DFT results

compound	system	functional	remark	result
Ga-Zn-O in the amorphous phase (Ga:Zn at. ratio 5:1)	O atom (bonded to 2 Ga and 1 Zn at 1.85 to 1.95 Å), defect-free, quenched sample 6	LAK on r2SCAN geometries	such values missed their lab check; a learned potential made the glass	quadrupole coupling C_Q of ¹⁷O 5.34 MHz
amorphous phase of In-Ga-Zn-O with 1:4:1 cation stoichiometry	O atom (bonded to 1 In, 2 Ga and 1 Zn; 2.60 Å from the defect) at an O vacancy (charge 0; the missing O was bonded to 3 Ga and 1 Zn; nearest metals Ga at 1.4 Å, Ga at 1.8 Å, Ga at 2.4 Å, Zn at 2.5 Å and Ga at 3.7 Å)	HSE06 on r2SCAN geometries	such values missed their lab check; a learned potential made the glass	quadrupole coupling C_Q of ¹⁷O 2.55 MHz
amorphous In-Ga-Zn oxide (In:Ga:Zn = 2:1:2)	O atom (bonded to 1 Ga and 2 Zn; 2.73 Å from the defect) at an O vacancy with one H 2.2 Å away (charge -1; as H on metal; the missing O was bonded to 2 In and 1 Zn; the metals nearest to the vacant site are Zn at 1.7 Å, In at 2.0 Å, In at 2.4 Å, Zn at 2.9 Å and Ga at 3.5 Å)	DFT (r2SCAN)	such values missed their lab check; a learned potential made the glass; metals trap two of the electrons, and in HSE06 such forms are almost never as stable as charge +1	quadrupole coupling C_Q of ¹⁷O 3.87 MHz; field-gradient asymmetry η 0.58
amorphous InGaZnO4 (cooled at 270 K/ps)	O atom (neighbours Ga at 1.91 Å (which has 5 O), Ga at 1.91 Å (5 O), In at 2.20 Å (5 O); 3.59 Å from the defect) at an O vacancy with one H 3.6 Å away (charge -1; as H on metal; the missing O was bonded to 2 In and 1 Ga; the metals nearest to the vacant site are Zn at 1.5 Å, In at 1.9 Å, Zn at 2.1 Å, Zn at 2.6 Å and Ga at 3.0 Å)	DFT (r2SCAN)	such values missed their lab check; a learned potential made the glass; metals trap two of the electrons, and in HSE06 such forms are almost never as stable as charge +1; includes a lasting rearrangement of the glass	quadrupole coupling C_Q of ¹⁷O 3.28 MHz; field-gradient asymmetry η 0.73
amorphous phase of In-Ga-Zn-O with 10:1:1 cation stoichiometry	O atom (bonded to 4 In at 2.09 to 2.53 Å), defect-free, quenched sample 5	LAK on r2SCAN geometries	such values missed their lab check; a learned potential made the glass	quadrupole coupling C_Q of ¹⁷O 2.64 MHz
amorphous phase of In-Ga-Zn-O with 2:1:3 cation stoichiometry	O atom (of a hydroxyl; neighbours Ga at 1.98 Å (which has 4 O), Zn at 2.25 Å (5 O), In at 2.29 Å (6 O); H at 0.975 Å; 0.97 Å from the defect) at interstitial H (charge +1; as a hydroxyl; nearest metals Ga at 2.4 Å, Zn at 2.6 Å, Zn at 2.7 Å, In at 2.7 Å and Ga at 3.0 Å)	DFT (r2SCAN)	such values missed their lab check; a learned potential made the glass	quadrupole coupling C_Q of ¹⁷O -6.22 MHz; field-gradient asymmetry η 0.74
amorphous-phase Ga$_{2}$O$_{3}$	O atom (bonded to 3 Ga; 3.82 Å from the defect) at an O vacancy (charge 0; the missing O was bonded to 3 Ga; nearest metals Ga at 1.6 Å, Ga at 1.6 Å, Ga at 2.7 Å, Ga at 3.1 Å and Ga at 3.6 Å)	LAK on r2SCAN geometries	such values missed their lab check; a learned potential made the glass	quadrupole coupling C_Q of ¹⁷O 5.95 MHz
In-Ga-O in the amorphous phase (In:Ga at. ratio 1:1)	O atom (bonded to 2 In and 2 Ga; 2.85 Å from the defect) at an O vacancy (charge 0; the missing O was bonded to 3 In and 1 Ga; nearest metals Ga at 1.5 Å, In at 2.0 Å, In at 2.4 Å, In at 2.5 Å and Ga at 3.5 Å)	LAK on r2SCAN geometries	such values missed their lab check; a learned potential made the glass	quadrupole coupling C_Q of ¹⁷O -3.04 MHz
amorphous phase of In-Ga-Zn-O with 3:2:1 cation stoichiometry	O atom (neighbours Zn at 2.09 Å (which has 4 O), In at 2.10 Å (7 O), In at 2.13 Å (5 O), In at 2.14 Å (6 O); 3.76 Å from the defect) at interstitial H (charge -1; as H on metal; nearest metals Zn at 1.7 Å, Zn at 1.8 Å, Ga at 3.1 Å, Zn at 3.1 Å and Ga at 3.2 Å)	HSE06 on r2SCAN geometries	such values missed their lab check; a learned potential made the glass; usually not the lowest form at this charge	quadrupole coupling C_Q of ¹⁷O 2.84 MHz; field-gradient asymmetry η 0.80
amorphous In-Ga oxide (In:Ga = 1:5)	O atom (bonded to 2 In and 1 Ga; 3.02 Å from the defect) at an O vacancy holding one H (charge +1; as H on metal; the missing O was bonded to 3 Ga; nearest metals Ga at 1.7 Å, Ga at 2.1 Å, Ga at 2.2 Å, Ga at 3.4 Å and Ga at 3.6 Å)	DFT (r2SCAN)	such values missed their lab check; a learned potential made the glass; the structure isn't a minimum in HSE06; the sign means little, as η is near 1	quadrupole coupling C_Q of ¹⁷O 4.69 MHz; field-gradient asymmetry η 0.94
amorphous In-Ga-Zn oxide (In:Ga:Zn = 1:2:1)	O atom (bonded to 2 Ga and 1 Zn; 3.20 Å from the defect) at an O vacancy holding one H (charge +1; as H on metal; the missing O was bonded to 1 In, 1 Ga and 1 Zn; nearest metals Zn at 2.0 Å, Ga at 2.0 Å, In at 2.9 Å, Ga at 3.1 Å and Ga at 3.2 Å)	LAK on r2SCAN geometries	such values missed their lab check; a learned potential made the glass	quadrupole coupling C_Q of ¹⁷O 4.68 MHz
amorphous phase of In-Ga-Zn-O with 1:1:2 cation stoichiometry	O atom (bonded to 1 Ga and 2 Zn; 3.80 Å from the defect) at interstitial H (charge +1; as a hydroxyl; nearest metals In at 2.7 Å, In at 2.8 Å, Zn at 2.9 Å, Zn at 2.9 Å and Ga at 3.1 Å)	DFT (r2SCAN)	such values missed their lab check; a learned potential made the glass	quadrupole coupling C_Q of ¹⁷O 2.92 MHz; field-gradient asymmetry η 0.46
In-Zn-O in the amorphous phase (In:Zn at. ratio 1:5)	O atom (bonded to 2 In and 2 Zn; 3.25 Å from the defect) at an O vacancy (charge 0; the missing O was bonded to 1 In and 3 Zn; nearest metals Zn at 1.7 Å, Zn at 1.7 Å, Zn at 1.7 Å, In at 2.5 Å and In at 3.4 Å)	DFT (r2SCAN)	such values missed their lab check; a learned potential made the glass; the sign means little, as η is near 1	quadrupole coupling C_Q of ¹⁷O -1.75 MHz; field-gradient asymmetry η 0.95
In-Zn-O in the amorphous phase (In:Zn at. ratio 2:1)	O atom (bonded to 3 In and 1 Zn; 2.76 Å from the defect) at interstitial H (charge -1; as H on metal; nearest metals Zn at 1.8 Å, In at 1.9 Å, Zn at 2.3 Å, Zn at 2.9 Å and In at 3.5 Å)	HSE06 on r2SCAN geometries	such values missed their lab check; a learned potential made the glass; usually not the lowest form at this charge	quadrupole coupling C_Q of ¹⁷O -2.50 MHz
amorphous In-Ga oxide (In:Ga = 2:1)	O atom (bonded to 3 In and 1 Ga at 1.92 to 2.24 Å), defect-free, quenched sample 3	r2SCAN with semicore states	such values missed their lab check; a learned potential made the glass	quadrupole coupling C_Q of ¹⁷O 2.01 MHz
amorphous In-Zn oxide (In:Zn = 5:1)	O atom (bonded to 2 In and 1 Zn; 3.46 Å from the defect) at an O vacancy (charge +2; the missing O was bonded to 4 In; nearest metals In at 2.3 Å, In at 2.7 Å, In at 2.7 Å, In at 2.8 Å and In at 3.4 Å)	HSE06 on r2SCAN geometries	such values missed their lab check; a learned potential made the glass	quadrupole coupling C_Q of ¹⁷O 4.70 MHz
amorphous In-Zn oxide (In:Zn = 1:2)	O atom (bonded to 4 Zn at 1.88 to 2.12 Å), defect-free, quenched sample 3	r2SCAN with semicore states	such values missed their lab check; a learned potential made the glass	quadrupole coupling C_Q of ¹⁷O 2.19 MHz
amorphous phase of In-Ga-Zn-O with 2:3:1 cation stoichiometry	O atom (neighbours Ga at 1.89 Å (which has 4 O), In at 2.21 Å (4 O), In at 2.30 Å (6 O), In at 2.35 Å (4 O); 2.48 Å from the defect) at an O vacancy holding two H (charge 0; as two H on metals; the missing O was bonded to 1 In and 2 Ga; nearest metals Ga at 2.0 Å, In at 2.1 Å, Ga at 2.5 Å, In at 3.0 Å and Ga at 3.4 Å)	DFT (r2SCAN)	such values missed their lab check; a learned potential made the glass	quadrupole coupling C_Q of ¹⁷O -1.88 MHz; field-gradient asymmetry η 0.85
amorphous Ga-Zn oxide (Ga:Zn = 2:1)	O atom (bonded to 2 Ga and 1 Zn; 3.41 Å from the defect) at interstitial H (charge -1; as H on metal; nearest metals Zn at 1.7 Å, Zn at 1.7 Å, Ga at 2.5 Å, Ga at 3.1 Å and Ga at 3.3 Å)	LAK on r2SCAN geometries	such values missed their lab check; a learned potential made the glass; usually not the lowest form at this charge; includes a lasting rearrangement of the glass	quadrupole coupling C_Q of ¹⁷O 5.01 MHz
amorphous In-Ga-Zn oxide (In:Ga:Zn = 3:1:1)	O atom (bonded to 3 In; 3.58 Å from the defect) at an O vacancy (charge +2; the missing O was bonded to 3 In and 1 Zn; nearest metals Zn at 2.1 Å, In at 2.3 Å, In at 2.4 Å, In at 2.6 Å and Ga at 3.8 Å)	LAK on r2SCAN geometries	such values missed their lab check; a learned potential made the glass	quadrupole coupling C_Q of ¹⁷O 4.96 MHz
amorphous In-Ga-Zn oxide (In:Ga:Zn = 1:3:6)	O atom (bonded to 1 In, 1 Ga and 1 Zn; 2.74 Å from the defect) at an O vacancy holding two H (charge +2; as one H on metal and a hydroxyl; the missing O was bonded to 1 Ga and 3 Zn; nearest metals Ga at 1.6 Å, Zn at 2.1 Å, Zn at 2.1 Å, Zn at 2.6 Å and In at 3.4 Å)	DFT (r2SCAN)	such values missed their lab check; a learned potential made the glass	quadrupole coupling C_Q of ¹⁷O 5.07 MHz; field-gradient asymmetry η 0.37
amorphous In-Zn oxide (In:Zn = 1:1)	O atom (bonded to 1 In and 3 Zn; 3.98 Å from the defect) at interstitial H (charge +1; as a hydroxyl; nearest metals Zn at 2.5 Å, Zn at 2.5 Å, In at 2.7 Å, In at 3.0 Å and In at 3.0 Å)	LAK on r2SCAN geometries	such values missed their lab check; a learned potential made the glass	quadrupole coupling C_Q of ¹⁷O -2.35 MHz
Ga-Zn-O in the amorphous phase (Ga:Zn at. ratio 1:2)	O atom (bonded to 1 Ga and 2 Zn; 3.22 Å from the defect) at an O vacancy holding one H (charge -1; as H on metal; the missing O was bonded to 1 Ga and 3 Zn; nearest metals Zn at 1.8 Å, Zn at 1.9 Å, Ga at 2.3 Å, Zn at 2.4 Å and Zn at 3.3 Å)	DFT (r2SCAN)	such values missed their lab check; a learned potential made the glass; metals trap two of the electrons, and in HSE06 such forms are almost never as stable as charge +1; includes a lasting rearrangement of the glass	quadrupole coupling C_Q of ¹⁷O 4.42 MHz; field-gradient asymmetry η 0.71
amorphous phase of In-Ga-Zn-O with 1:1:4 cation stoichiometry	O atom (bonded to 3 In and 1 Zn; 3.25 Å from the defect) at an O vacancy with one H 3.0 Å away (charge -1; as H on metal; the missing O was bonded to 1 In and 2 Zn; the metals nearest to the vacant site are In at 1.5 Å, Zn at 1.7 Å, Zn at 2.6 Å, Ga at 3.1 Å and Zn at 3.1 Å)	LAK on r2SCAN geometries	such values missed their lab check; a learned potential made the glass; metals trap two of the electrons, and in HSE06 such forms are almost never as stable as charge +1	quadrupole coupling C_Q of ¹⁷O 1.98 MHz